Computed values

formula, symmetry, case, functional, result
PbSnSeTe, C2/m, -, hybrid DFT (HSE06), calculated energy band gap 0.4 eV
Si6Ti2W, No. 21, at the lattice parameters of WMo2Si6, DFT (r2SCAN), density of states N(E) averaged over approximately E_F ± 0.2 eV 0.274 states/eV per atom
Ba3Ga3Ge2O14Sb, No. 150, -, DFT (PBEsol), calculated direct band gap 3.280 eV
La3YB4S12, Pm, -, DFT (PBEsol), volume per atom 22 Å³/atom
CrZr4, No. 166, -, hybrid DFT (HSE06), elastic stiffness c33 208.5 GPa; elastic stiffness c44 49.97 GPa; ν (Hill average) 0.306; longitudinal sound velocity v_l (polycrystalline) 5.087 km/s; polycrystalline transverse sound velocity 2.690 km/s; Debye temperature from elastic constants 327.0 K
BeSe3Te2Zn4, No. 44, -1.5% uniaxial strain parallel to [010], DFT (PBEsol), lowest optical phonon frequency at Γ (imaginary shown as negative) 44.26 1/cm
Cd2HgBe2S5, R3m, -, DFT (PBEsol), lowest optical phonon frequency at Γ (imaginary shown as negative) 25.12 1/cm
Au3Ba2Ga, No. 25, -, hybrid DFT (HSE06), density of states N(E) averaged over approximately E_F ± 0.2 eV 0.474 states/eV per atom